Mg3Y3ZnSi2 in P-62m was studied in r²SCAN, where its mean density of states in a window of roughly ±0.2 eV centred on E_F equals 0.475 states/eV per atom.

CoNi2Ge4 in C2/m (lattice parameters set to CoPt2Ge4 values) was studied in PBEsol, where its calculated energy gap equals 0.00 eV.

Within r²SCAN, Au7Li in I4/mmm (lattice parameters set to Au7Cu values) (remark: doubtful) is found to have a mean density of states in a window of roughly ±0.2 eV centred on E_F of 0.253 states/eV per atom.

Mg8TiSi3Se16 in Pm was studied in r²SCAN, where its crystal density equals 4.000 g cm⁻³, its mean NN distance equals 2.416 angstrom, its unit-cell parameter a equals 6.273 angstrom, its cell length b equals 7.837 angstrom, its c lattice constant equals 13.43 angstrom and its lattice angle β of the conventional cell equals 90.06 deg.

FeV2InN in P4/mmm (spin spiral with a rotation angle of 120°) was studied in PBEsol, where its total magnetic moment per atom equals 0.00 μ_B/atom.

Pt5S8Se2 in P-3m1 was studied in r²SCAN+D3(BJ), where its V/N equals 19.0 A^3/atom.

K4Zn4As2BiSb in I4mm was studied in HSE06, where its V/N equals 27.3 A^3/atom.

Within r²SCAN, HfTi2PdNi3P4 in Pm (lattice parameters set to HfTi2PdNi3As4 values) is found to have a calculated energy gap of 0.00 eV.